First-principles data

| crystal | space group | functional | calculated band gap [eV] |
|---|---|---|---|
| Mg2HgN2 | I4/mmm | hybrid DFT (HSE06) | 0.29 |
| Y3InS6 | R3 | hybrid DFT (HSE06) | 2.86 |
| Sn2SeBr2 | R-3m | r2SCAN+rVV10 | 0.95 |
| Y5Pd2 | C2/c | DFT (r2SCAN) | 0.00 |
| Ag2ZrTe3 | C2/m | hybrid DFT (HSE06) | 0.96 |
| Ga2SiS | I-42d | DD-r2SCANH with spin-orbit coupling | 2.13 |
| PZT 60/40 (Pb5Zr3Ti2O15) | Cm | r2SCANh | 3.84 |
| FeNiPt2 | P4/mmm | DFT (r2SCAN) | 0.00 |
| Ti3SnO8 | P2 | DD-r2SCANH with spin-orbit coupling | 4.36 |
| Y3SbO7 | Cmcm | G0W0 with spin-orbit coupling | 5.51 |
| HfV2O7 | Pa-3 | DFT (r2SCAN) | 3.05 |
| Zr3GeO8 | I-42m | r2SCANh | 5.52 |
| Ti2MoZn | P4/mmm | r2SCAN+rVV10 | 0.00 |
| KSr2TaO5 | Immm | TASK | 4.47 |
| Cu2GaAlTe2S2 | C2 | hybrid DFT (HSE06) | 1.56 |
| Hg2GeSiP4 | I-4 | hybrid DFT (HSE06) | 1.43 |